Computed values

We ran RS-DDH on a magnesium-for-scandium substitution (Mg_Sc) in orthorhombic Na1 P2 S6 Sc1 (space group Fdd2) (1 in every 4 substituted) and found that its calculated max. energy gap near EF is 3.489 eV, its calculated energy gap between occupied and unoccupied states is 0.357 eV, its total magnetic moment per cell is 1 μB and its largest on-site spin moment is 0.069 μB.
We ran B1WC on beta-digallium triselenide (space group Cc) and found that its calculated max. energy gap near EF is 2.072 eV and its calculated energy gap between occupied and unoccupied states is 2.072 eV. Experimentally, Ga2Se3 (Cc) has a band gap of 1.98 eV (β, 300 K, indirect, optical absorption).
We ran r2SCAN+rVV10 on a neutral O interstitial in Cs3RbBr4 (space group I4/mmm) (32-atom cell) and found that its calculated max. energy gap near EF is 3.196 eV and its calculated energy gap between occupied and unoccupied states is 3.196 eV.
We ran GW (G0W0 from PBEsol) on a lead-for-germanium substitution (Pb_Ge) in tetragonal Ge1 O8 Zr3 (space group I4̄2m) (1 in every 4 substituted) and found that its calculated max. energy gap near EF is 4.167 eV and its calculated energy gap between occupied and unoccupied states is 4.167 eV.